First-principles data

Ti2WSi2 (P4/mbm), neutral Ti vacancy defect, 30-atom cell | DFT-r2SCAN | D(E) averaged from about 0.4 eV below to about 0.4 eV above EF: 0.444 states/eV per atom
Hf8Zr2C7N (Cc), far pair | TM | D(E) averaged from about 0.4 eV below to about 0.4 eV above EF: 0.298 states/eV per atom
AgSbH4F2 (I4/mmm) | DFT-PBEsol | D(E) averaged from about 0.4 eV below to about 0.4 eV above EF: 0.088 states/eV per atom
Nb2MoSe2Te4 (P3m1), P at the Se position (site 2 of 2), 25% P | r2SCAN+rVV10 | D(E) averaged from about 0.4 eV below to about 0.4 eV above EF: 0.534 states/eV per atom
CaZn11 (I41/amd), Cd at the Zn position (site 1 of 3), 1 in 22 | DFT-PBEsol | D(E) averaged from about 0.4 eV below to about 0.4 eV above EF: 0.196 states/eV per atom
Sr3BiO6 (R-3), neutral Sr-on-Bi antisite defect (site 2 of 2), 40-atom cell | DFT (LDA) | D(E) averaged from about 0.4 eV below to about 0.4 eV above EF: 1.098 states/eV per atom
Heusler MnCo2Ge | DFT-r2SCAN | D(E) averaged from about 0.4 eV below to about 0.4 eV above EF: 0.385 states/eV per atom | highest spin moment of any atom: 3.242 μB [experiment: ordered moment = 3.6 μB (L21, for Mn)]
Hf3TaAl2C2 (P3m1) | SCAN | D(E) averaged from about 0.4 eV below to about 0.4 eV above EF: 0.312 states/eV per atom
HfTiN2 (I41/amd) | OFR2 | D(E) averaged from about 0.4 eV below to about 0.4 eV above EF: 0.402 states/eV per atom
MgNi2IrO6 (R3), Pt at the Ni position (site 1 of 2), 1 in 8 | DFT-PBEsol | D(E) averaged from about 0.4 eV below to about 0.4 eV above EF: 0.538 states/eV per atom | DOS spin polarization near EF: 24.66 % | net spin magnetic moment per cell: 4.005 μB | highest spin moment of any atom: 0.787 μB
Ir2CuO6 (P42/mnm), S at the O position (site 1 of 2), 1 in 24 | AM05 | D(E) averaged from about 0.4 eV below to about 0.4 eV above EF: 0.665 states/eV per atom
Zr2Pd9Ag (P4/mmm), Ni at the Pd position (site 3 of 4), 1 in 18 | DFT-r2SCAN | D(E) averaged from about 0.4 eV below to about 0.4 eV above EF: 0.587 states/eV per atom